Computed values

We ran r2SCAN+U on AlCo₂Na₃O₆ [P3̄m1] and found that its formation energy is -1.98 eV/atom. When Cs₂GeSi [C2/c] is calculated with DFT-HSE06, the calculated Eg is 1.92 eV.